Computed values

Crystal & Functional & Grain boundary specific resistivity [fΩ m²] \\
\hline
(112̄2) grain boundary in Ru with S at interstitial site 1 and vacancies at both the expanded site and the compressed site & r2SCAN (CP2K, on a learned potential's structure) & 1.035 \\